In2BP2As in I-4m2 was studied in MACE-MPA-0 (machine-learned potential), where its formation energy equals 0.06 eV per atom.